First-principles data

PET-MAD-S 1.6 (machine-learned potential) gives monoclinic YSc$_2$Al$_3$N$_6$ (space group P2/m) a mean atomic volume of 10.9 Å³ per atom.
r2SCAN gives monoclinic Sc$_4$Mn$_4$Si$_3$Ge (space group Pm) a mean atomic volume of 17.0 Å³ per atom.
PBEsol gives tetragonal Ti$_2$TaGe$_2$ (space group P4/mbm) a mean atomic volume of 15.7 Å³ per atom.
r2SCAN gives monoclinic MgCd$_2$Se$_3$ (space group Cc) a mean atomic volume of 27.9 Å³ per atom.
GAM predicts that tetragonal Zr$_4$Ir$_4$FeCoNi$_2$Al$_4$ (space group I$\bar{4}$2m) (remark: doubtful) has a mean atomic volume of 15.3 Å³ per atom.
PET-OMat-S (machine-learned potential) predicts that monoclinic HfZrIr$_6$Ge$_8$ (space group Cm) has a mean atomic volume of 17.1 Å³ per atom.
HSE06 predicts that Na₂InRhSe₄ (space group No. 10) has a mean atomic volume of 22.2 Å³ per atom.
r2SCAN predicts that orthorhombic MgP$_2$ (space group Pna2$_1$) has a mean atomic volume of 23.0 Å³ per atom.